Simulation summary

Compound	Space group	Case	Functional	Remark	Result
PtAl2	Fm-3m	F trapped at a vacancy of Al, F next to 2 Al, one Pt atom moved from its own site to a site of Al, including the vacancy's formation, F taken from HF with release of H2, removed Al referred to the pure element	r²SCAN	not checked against measurements	E_sol (no ZPE) 2.46 eV; ZPE-corrected solution energy 2.39 eV
TaSi2	P6222	Zn_Si, rich limits set by the pure elements or spontaneous vacancies, ignoring other compounds	PBEsol on r²SCAN geometries	not checked against measurements	Zn impurity formation energy in the Ta-rich limit, referenced to bulk Zn -0.06 eV; Zn impurity formation energy in the Si-rich limit, referenced to bulk Zn 0.81 eV
NiSi	Pnma	Al_i	RPBE on r²SCAN geometries	not checked against measurements; it pushes an atom of Ni off its site	E_sol(Al) vs. bulk Al 2.06 eV
borophosphosilicate glass with three B and two P to 14 Si (modelled as Si28B6P4O75)	-	one Ne atom, at one cell's lowest site, centred 2.83 Å from the nearest atom of the undisturbed glass, closest contact Ne to O 2.86 Å	r²SCAN+rVV10	not checked against measurements; the glass is a bond-switching model	solution energy (relative to the free gas, negative if bound) -0.17 eV; solution-energy zero-point correction ΔE_ZPE 0.01 eV
CuAl2	I4/mcm	Mo_Al, rich limits set by the pure elements or spontaneous vacancies, ignoring other compounds	r²SCAN	not checked against measurements	Mo impurity formation energy in the Cu-rich limit, referenced to bulk Mo 0.45 eV; Mo impurity formation energy in the Al-rich limit, referenced to bulk Mo 0.69 eV
interstitial Mo in amorphous Nb2O5	-	charge +5, Fermi level at mid-gap, mean over cells' lowest sites	r²SCAN+rVV10 on r²SCAN geometries	not checked against measurements; a learned potential made the glass	incorporation energy with respect to bulk Mo -4.88 eV; formation energy with μ_Mo set to the energy of an isolated Mo atom -10.87 eV
Ti2AlN	P63/mmc	Ru_N	r²SCAN	not checked against measurements	heat of solution of ruthenium (references: bulk Ru, N2) 8.09 eV
interstitial Mo in amorphous HfAl2O5	-	charge +3, Fermi level at mid-gap, mean over cells' lowest sites	r²SCAN	not checked against measurements; a learned potential made the glass; the glass settled further in some cells	incorporation energy with respect to bulk Mo 2.01 eV; formation energy with μ_Mo set to the energy of an isolated Mo atom -3.61 eV
interstitial Rh in amorphous Ta40W35Si25	-	relaxed from the largest voids, mean over sites	RPBE on r²SCAN geometries	not checked against measurements; a learned potential made the glass; the glass settled further at some sites	incorporation energy with respect to bulk Rh -0.43 eV
RuAl	Pm-3m	B at a vacancy trap on the Ru sublattice, B next to 7 Ru and 1 Al, one Al atom moved from its own site to a site of Ru, including the vacancy's formation, B taken from α-rhombohedral B, removed Ru referred to the pure element	r²SCAN	not checked against measurements	E_sol (no ZPE) 1.84 eV
TaC	Fm-3m	Ni_C, rich limits set by the pure elements or spontaneous vacancies, ignoring other compounds	PBEsol on r²SCAN geometries	not checked against measurements	Ni impurity formation energy in the Ta-rich limit, referenced to bulk Ni 1.86 eV; Ni impurity formation energy in the C-rich limit, referenced to bulk Ni 2.29 eV
interstitial Al in amorphous SiO2	-	charge +3, Fermi level at mid-gap, mean over cells' lowest sites	r²SCAN	not checked against measurements; a learned potential made the glass	incorporation energy with respect to bulk Al 3.77 eV; formation energy with μ_Al set to the energy of an isolated Al atom 0.18 eV
HfN	Fm-3m	Si_N, rich limits set by the pure elements or spontaneous vacancies, ignoring other compounds	r²SCAN	not checked against measurements	Si impurity formation energy in the Hf-rich limit, referenced to bulk Si 2.60 eV; Si impurity formation energy in the N-rich limit, referenced to bulk Si 3.48 eV
hydrogenated amorphous silicon nitride (SiN:H) with 20% H (modelled as Si44N62H26)	-	one triplet O2 molecule, at one cell's lowest site, centred 3.02 Å from the nearest atom of the undisturbed glass, closest contact O to H 2.55 Å	rev-vdW-DF2 on r²SCAN+rVV10 geometries	not checked against measurements; the glass is a bond-switching model; the search can miss sites where the gas takes an electron or reacts	solution energy (relative to the free gas, negative if bound) -0.33 eV
interstitial Ag in amorphous Ta75Si25	-	relaxed from the largest voids, mean over sites	r²SCAN	not checked against measurements; a learned potential made the glass	incorporation energy with respect to bulk Ag 2.40 eV
SiO2 glass of ordinary density modelled by the bond-switching method	-	one Kr atom, at one cell's lowest site, centred 3.25 Å from the nearest atom of the undisturbed glass, closest contact Kr to O 3.27 Å	PBE0-D3(BJ) on r²SCAN+rVV10 geometries	not checked against measurements; the glass is a bond-switching model	solution energy (relative to the free gas, negative if bound) -0.32 eV
a-Al2O3	-	one H2O molecule, at one cell's lowest site, centred 2.1 Å from the nearest atom of the undisturbed glass, closest contact H to O 1.37 Å	r²SCAN on r²SCAN+rVV10 geometries	not checked against measurements; a learned potential made the glass; for the intact gas, which may also react with the glass	solution energy (relative to the free gas, negative if bound) -0.48 eV
NiAl	Pm-3m	Li_Ni, rich limits set by the pure elements or spontaneous vacancies, ignoring other compounds	optB86b-vdW on r²SCAN geometries	not checked against measurements	Li impurity formation energy in the Ni-rich limit, referenced to bulk Li 0.93 eV; Li impurity formation energy in the Al-rich limit, referenced to bulk Li -0.14 eV
interstitial Hf in amorphous Ta4N5	-	relaxed from the largest voids, mean over sites	PBEsol on r²SCAN geometries	not checked against measurements; a learned potential made the glass; the glass settled further at some sites	incorporation energy with respect to bulk Hf -1.68 eV
TiSi2	Fddd	F at a vacancy trap on the Si sublattice, F next to 2 Ti and 1 Si, including the vacancy's formation, F taken from F2 gas, removed Si referred to the pure element	r²SCAN+rVV10 on rescaled r²SCAN geometries	not checked against measurements	E_sol (no ZPE) -0.71 eV; heat of solution with the ZPE correction calculated in r2SCAN -0.70 eV
an extra Sr atom in hydrogenated amorphous silicon carbonitride (SiCN:H) with 39% H	-	charge 0, mean over cells' lowest sites	PBEsol on r²SCAN geometries	not checked against measurements; the glass is a bond-switching model	incorporation energy with respect to bulk Sr -0.84 eV; formation energy with μ_Sr set to the energy of an isolated Sr atom -2.65 eV
CoSi2	Fm-3m	Sn_Co	r²SCAN	not checked against measurements	E_sol(Sn), μ_Sn = E_bulk(Sn), μ_Co = E_bulk(Co) 3.87 eV
Nb	Im-3m	Mo_Nb	optB86b-vdW on r²SCAN geometries	not checked against measurements	E_sol(Mo) vs. bulk Mo -0.22 eV
hydrogenated amorphous silicon, with 10% H (modelled as H12Si108)	-	one CH4 molecule, at one cell's lowest site, centred 2.09 Å from the nearest atom of the undisturbed glass, closest contact H to H 2.06 Å	rev-vdW-DF2 on r²SCAN+rVV10 geometries	not checked against measurements; a learned potential made the glass	solution energy (relative to the free gas, negative if bound) 0.24 eV
interstitial K in porous organosilicate glass (SiCOH) (methyl:Si ratio 2:3)	-	charge 0, mean over cells' lowest sites	DD-PBE0 on r²SCAN geometries	not checked against measurements; the glass is a bond-switching model; charge or spin leaves the guest in some cells	formation energy with μ_K set to the energy of an isolated K atom -0.06 eV
interstitial Mg atom in amorphous hydrogenated silicon nitride, a-SiN:H, containing 20 at.% H	-	charge +2, Fermi level at mid-gap, mean over cells' lowest sites	HSE06 on r²SCAN geometries	not checked against measurements; the glass is a bond-switching model; the guest binds to a flaw of the glass in some cells	formation energy with μ_Mg set to the energy of an isolated Mg atom -1.52 eV
interstitial Hf in amorphous Ru50Ta50	-	relaxed from the largest voids, mean over sites	PBEsol on r²SCAN geometries	not checked against measurements; a learned potential made the glass	incorporation energy with respect to bulk Hf 0.05 eV
Co	P63/mmc	interstitial H, ferromagnetic, most stable site, H next to 6 Co, H taken from H2 gas	PBEsol on rescaled RPBE geometries	-	E_sol (no ZPE) -0.14 eV; dissolution energy with RPBE zero-point correction -0.10 eV
Ta2N	P-31m	Co on Ta's site, rich limits set by the pure elements or spontaneous vacancies, ignoring other compounds	r²SCAN	not checked against measurements	Co impurity formation energy in the Ta-rich limit, referenced to bulk Co 2.32 eV; Co impurity formation energy in the N-rich limit, referenced to bulk Co 0.78 eV
Ti	P63/mmc	interstitial Cu	r²SCAN	not checked against measurements; it pushes an atom of Ti off its site	E_sol(Cu) vs. bulk Cu 1.95 eV
excess In atom dissolved in fluorosilicate glass (SiOF) at 7% F	-	charge +2, Fermi level at mid-gap, mean over cells' lowest sites	r²SCAN	not checked against measurements; the glass is a bond-switching model	incorporation energy with respect to bulk In 3.78 eV; formation energy with μ_In set to the energy of an isolated In atom 1.38 eV
a-Nb2O5	-	one H2 molecule, at one cell's lowest site, centred 2.59 Å from the nearest atom of the undisturbed glass, closest contact H to O 2.38 Å	rev-vdW-DF2 on r²SCAN+rVV10 geometries	not checked against measurements; a learned potential made the glass	solution energy (relative to the free gas, negative if bound) -0.02 eV